Computed values

r2SCAN meta-GGA gives Mg$_{2}$Ni$_{3}$Ge (P6$_{3}$/mmc) a mean Bader atomic volume of magnesium of 5.7 Å3, a mean Bader atomic volume of nickel of 16.9 Å3 and a mean Bader atomic volume of germanium of 18.2 Å3.
r2SCAN meta-GGA gives Ti$_{5}$Ta$_{2}$Pd (Fmm2) a mean Bader atomic volume of titanium of 12.4 Å3, a mean Bader atomic volume of tantalum of 24.2 Å3 and a mean Bader atomic volume of palladium of 23.9 Å3.
r2SCAN meta-GGA gives Ni$_{2}$VGa (Fm$\bar{3}$m) a mean Bader atomic volume of nickel of 12.6 Å3, a mean Bader atomic volume of vanadium of 9.7 Å3 and a mean Bader atomic volume of gallium of 12.4 Å3.
r2SCAN meta-GGA predicts that HfZrV$_{4}$ (F222) has a mean Bader atomic volume of hafnium of 17.5 Å3, a mean Bader atomic volume of zirconium of 16.4 Å3 and a mean Bader atomic volume of vanadium of 17.1 Å3.
r2SCAN meta-GGA predicts that Mg$_{2}$AgGa$_{5}$ (I4/mmm) has a mean Bader atomic volume of magnesium of 6.7 Å3, a mean Bader atomic volume of silver of 21.9 Å3 and a mean Bader atomic volume of gallium of 22.4 Å3.
r2SCAN+rVV10 gives C$_{16}$H$_{12}$CoN$_{2}$O$_{4}$ (Cc) a mean Bader atomic volume of nitrogen of 12.8 Å3, a mean Bader atomic volume of hydrogen of 6.2 Å3, a mean Bader atomic volume of cobalt of 10.7 Å3, a mean Bader atomic volume of carbon of 10.3 Å3 and a mean Bader atomic volume of oxygen of 16.8 Å3.
r2SCAN meta-GGA predicts that Y4Pd3Si (Pmm2) has a mean Bader atomic volume of yttrium of 16.4 Å3, a mean Bader atomic volume of palladium of 28.8 Å3 and a mean Bader atomic volume of silicon of 28.1 Å3.
r2SCAN meta-GGA predicts that TmPdIn (P$\bar{6}$2m) has a mean Bader atomic volume of thulium of 16.1 Å3, a mean Bader atomic volume of palladium of 24.2 Å3 and a mean Bader atomic volume of indium of 22.7 Å3.
r2SCAN+rVV10 gives Cs2KBi2Cl9 (P321) a mean Bader atomic volume of cesium of 38.9 Å3, a mean Bader atomic volume of potassium of 25.1 Å3, a mean Bader atomic volume of bismuth of 20.2 Å3 and a mean Bader atomic volume of chlorine of 34.7 Å3.
r2SCAN+rVV10 gives Na$_{3}$BiCl$_{6}$ (R$\bar{3}$) a mean Bader atomic volume of sodium of 9.3 Å3, a mean Bader atomic volume of bismuth of 20.2 Å3 and a mean Bader atomic volume of chlorine of 35.5 Å3.
r2SCAN+rVV10 gives RbYNb6Cl18 (R3) a mean Bader atomic volume of rubidium of 27.1 Å3, a mean Bader atomic volume of yttrium of 14.1 Å3, a mean Bader atomic volume of niobium of 13.7 Å3 and a mean Bader atomic volume of chlorine of 27.2 Å3.
r2SCAN meta-GGA gives Y$_{5}$Ru$_{2}$In (I4/mcm) a mean Bader atomic volume of yttrium of 19.0 Å3, a mean Bader atomic volume of ruthenium of 32.2 Å3 and a mean Bader atomic volume of indium of 44.7 Å3.